Simulation summary

[optPBE-vdW] Ni3AuZn2 (P4/mmm), (110) surface, 4.0 Å film (remark: doubtful: it includes the strain energy of another functional's geometry): surface energy = 1.30 J/m²
[HSE06] Hg5ZnS6 (P3m1), neutral S vacancy (site 6 of 6), 36-atom cell: calculated widest gap near the Fermi level = 1.139 eV, calculated gap between filled and empty levels = 1.139 eV
[PBEsol] vysotskite (PdS), Zr-on-Pd substitution (site 3 of 3), sublattice concentration 1/16: substitution energy = -2.15 eV
[MACE-MPA-0 (machine-learned potential)] Ga2SnBi2 (I4/mmm), (101) surface, 7.5 Å film: surface energy = 0.24 J/m²